Calculated properties

HSE06 run on CaPtAl, (100) film, about 7 Å thick finished: DOS within ~0.2 eV of E_F = 0.559 states/eV per atom
PBEsol run on FeMn (101̄0) surface (space group P3̄m1, no. 164), 6.3 Å film (remark: doubtful) finished: DOS within ~0.2 eV of E_F = 1.469 states/eV per atom, degree of spin polarisation around E_F = 4.20 %, highest spin moment of any atom = 1.760 μ_B
HSE06+D3(BJ) run on Se₈VZr₃ (space group R3̄m, no. 166), two-dimensional structure, 2 layers (remark: doubtful: the run may have ended in a false, metastable or unconverged electronic or spin state) finished: DOS within ~0.2 eV of E_F = 0.169 states/eV per atom, degree of spin polarisation around E_F = 38.25 %, highest spin moment of any atom = 1.815 μ_B
HSE06 run on Ti4SnPN2 (space group P-6m2), (11-20) surface, 7.8 Å film finished: DOS within ~0.2 eV of E_F = 0.392 states/eV per atom